formula & space group & theory & long-wavelength refractive index & ion-clamped dielectric constant & n(589 nm) & Δn (long-wavelength limit) & refractive-index anisotropy at 589 nm & Abbe number V$_d$ \\
\hline
Li2TlSbBr6 & R-3 & r²SCAN+rVV10 shifted to the HSE06 gap & 2.11 & 4.46 & 2.26 & 0.023 & 0.029 & 9.2 \\
Ca$_2$LaSbO$_6$ & No. 14 & r²SCAN shifted to the HSE06 gap & 1.89 & 3.56 & 1.92 & 0.036 & 0.038 & 45 \\
BaMgCrF7 & P21/c & r²SCAN+U shifted to the HSE06 gap & 1.52 & 2.30 & 1.53 & 0.011 & 0.012 & 84 \\
C$_{10}$H$_8$N$_6$O$_4$Tl$_2$ & No. 14 & r²SCAN+rVV10 shifted to the HSE06 gap & 1.87 & 3.49 & 1.93 & 0.294 & 0.334 & 18 \\